Compound  Space group  Theory  Total energy per atom referenced to the zinc-blende (B3) structure [meV per atom]
SiGe  Pmma  r²SCAN  -3.49